a-GaZnO (Ga:Zn = 5:1), O atom (bonded to 2 Ga and 1 Zn at 1.82 to 1.99 Å) (the lower in coupling of 2 such), quenched sample no. 3, free of defects
functional: HSE06 on r²SCAN geometries
remark: such values missed their lab check; a learned potential made the glass
NQCC C_Q for ¹⁷O: 5.88 MHz